Simulation summary

zinc blende GaP in F-43m, neutral vacant P site, 32-atom cell, P-rich | LDA | formation energy: 3.63 eV